## tetragonal TiO₂ (P4₂/mnm, #136), cleavage along the (111) plane, rutile-type, interlocking corrugated cut (0.24 Å), both surfaces ending in O
DFT-r2SCAN results
remark: this cut was chosen for its relaxed work, and a flat one may break fewer bonds
traction (at a rigid opening of 0.15 Å): 23.9 GPa
traction (at a rigid opening of 0.3 Å): 35.7 GPa
traction (at a rigid opening of 0.45 Å): 40.1 GPa
traction (at a rigid opening of 0.52 Å): 40.4 GPa
traction (at a rigid opening of 0.6 Å): 40.1 GPa
traction (at a rigid opening of 0.8 Å): 36.9 GPa

## hexagonal Re (P6₃/mmc, #194), cleavage along the (11-20) plane, fracture between adjacent planes of atoms initially 1.38 Å apart
DFT-r2SCAN results
remark: in r2SCAN the structure is unstable, or nearly so, even before it's strained
traction (at a rigid opening of 0.15 Å): 25.0 GPa
traction (at a rigid opening of 0.3 Å): 37.6 GPa
traction (at a rigid opening of 0.45 Å): 43.5 GPa
traction (at a rigid opening of 0.6 Å): 45.0 GPa
traction (at a rigid opening of 0.8 Å): 41.4 GPa
traction (at a rigid opening of 1.05 Å): 35.2 GPa

## trigonal SiO₂ (P3₁21, #152), cleavage along the (10-10) plane, low quartz, separated between planes spaced 0.61 Å, outermost atoms Si on one surface and O on the other
DFT-r2SCAN results
traction (at a rigid opening of 0.15 Å): 24.0 GPa
traction (at a rigid opening of 0.3 Å): 40.8 GPa
traction (at a rigid opening of 0.45 Å): 51.4 GPa
traction (at a rigid opening of 0.6 Å): 56.8 GPa
traction (at a rigid opening of 0.72 Å): 58.0 GPa
traction (at a rigid opening of 0.8 Å): 57.5 GPa

## tetragonal NbAs (I4₁md, #109), cleavage along the (001) plane, NbAs prototype, cleavage through the 1.97 Å interlayer gap, complementary Nb and As terminations
DFT-r2SCAN results
remark: r2SCAN probably overstates the clean faces' magnetism
traction (at a rigid opening of 1.4 Å): 14.5 GPa
traction (at a rigid opening of 1.9 Å): 7.45 GPa
traction (at a rigid opening of 2.6 Å): 2.59 GPa
traction (at a rigid opening of 3.6 Å): 0.64 GPa

## orthorhombic TiSi₂ (Cmcm, #63), cleavage along the (011) plane, C49-type structure, axes a < c < b, cut along a corrugated surface whose sides mesh by 0.40 Å, Si terminating both sides
DFT-r2SCAN results
remark: this cut was chosen for its relaxed work, and a flat one may break fewer bonds
traction (at a rigid opening of 1.4 Å): 8.66 GPa
traction (at a rigid opening of 1.9 Å): 3.44 GPa
traction (at a rigid opening of 2.6 Å): 1.60 GPa
traction (at a rigid opening of 3.6 Å): 0.64 GPa

## Cu (Fm-3m), cleavage through a sheet of Ag on Cu sites in the (111) plane, 18.09 Ag per nm² or 1 per primitive cell of the plane, neutral cell, cut between atomic planes 2.06 Å apart
DFT-r2SCAN results
traction (at a rigid opening of 0.25 Å): 12.3 GPa
traction (at a rigid opening of 0.45 Å): 14.4 GPa
traction (at a rigid opening of 0.49 Å): 14.4 GPa
traction (at a rigid opening of 0.65 Å): 13.9 GPa
traction (at a rigid opening of 0.9 Å): 11.7 GPa
traction (at a rigid opening of 1.4 Å): 7.30 GPa

## cubic GaN (F-43m, #216), cleavage along the (110) plane, interlayer spacing 1.59 Å at the cut, mixed Ga/N termination on both faces
DFT-r2SCAN results
traction (at a rigid opening of 0.15 Å): 23.0 GPa
traction (at a rigid opening of 0.3 Å): 34.6 GPa
traction (at a rigid opening of 0.45 Å): 38.5 GPa
traction (at a rigid opening of 0.52 Å): 38.8 GPa
traction (at a rigid opening of 0.6 Å): 38.3 GPa
traction (at a rigid opening of 0.8 Å): 34.2 GPa

## cubic SrF₂ (Fm-3m, #225), cleavage along the (211) plane, fluorite structure, cleaved between atomic layers 1.18 Å apart, both surfaces terminated by Sr and F
DFT-r2SCAN results
traction (at a rigid opening of 0.15 Å): 6.28 GPa
traction (at a rigid opening of 0.3 Å): 9.75 GPa
traction (at a rigid opening of 0.45 Å): 11.4 GPa
traction (at a rigid opening of 0.6 Å): 11.9 GPa
traction (at a rigid opening of 0.68 Å): 12.0 GPa
traction (at a rigid opening of 0.8 Å): 11.8 GPa

## cubic BaF₂ (Fm-3m, #225), cleavage along the (100) plane, C1 (fluorite) structure, cleaved so that one plane's atoms go partly to each side, both faces ending in F
DFT-r2SCAN results
remark: this cut was chosen for its relaxed work, and a flat one may break fewer bonds
traction (at a rigid opening of 0.15 Å): 5.19 GPa
traction (at a rigid opening of 0.3 Å): 8.81 GPa
traction (at a rigid opening of 0.45 Å): 11.0 GPa
traction (at a rigid opening of 0.6 Å): 12.1 GPa
traction (at a rigid opening of 0.71 Å): 12.3 GPa
traction (at a rigid opening of 0.8 Å): 12.2 GPa

## cubic TiN (Fm-3m, #225), cleavage fracture on a (100) plane decorated with Fe_Ti substitutional defects, Fe coverage 2.79 nm⁻², i.e. 1 per 4 surface primitive cells, neutral supercell, 2.12 Å interplanar spacing at the cut, both fracture faces terminated by Ti and N
DFT-r2SCAN results
traction (at a rigid opening of 0.25 Å): 28.6 GPa
traction (at a rigid opening of 0.38 Å): 30.9 GPa
traction (at a rigid opening of 0.45 Å): 30.6 GPa
traction (at a rigid opening of 0.65 Å): 26.5 GPa
traction (at a rigid opening of 0.9 Å): 19.3 GPa
traction (at a rigid opening of 1.4 Å): 8.16 GPa

## tetragonal TiAl (P4/mmm, #123), cleavage along the (110) plane, L1_0 structure, cleaved between layers 1.41 Å apart into Al- and Ti-terminated surfaces
DFT-r2SCAN results
remark: r2SCAN probably overstates the clean faces' magnetism
traction (at a rigid opening of 0.15 Å): 10.7 GPa
traction (at a rigid opening of 0.3 Å): 17.4 GPa
traction (at a rigid opening of 0.45 Å): 20.7 GPa
traction (at a rigid opening of 0.6 Å): 23.0 GPa
traction (at a rigid opening of 0.75 Å): 23.7 GPa
traction (at a rigid opening of 0.8 Å): 23.6 GPa

## tetragonal MoSi₂ (I4/mmm, #139), brittle cleavage on a (001) plane containing an interstitial hydrogen layer, C11b-type structure, H coverage 2.44 nm⁻² (1 per 4 in-plane primitive cells), neutral supercell, cut across a 1.33 Å interplanar gap, both faces Si-terminated
DFT-r2SCAN results
traction (at a rigid opening of 2.2 Å): 4.52 GPa